Simulation summary

When half-Heusler TaCoSn is calculated with r2SCAN+rVV10, the density is 11.59 g cm⁻³, the decomposition energy ΔE_d (compound minus competing phases) is -129 meV atom⁻¹ and the cohesive energy of the solid is 5.87 eV per atom.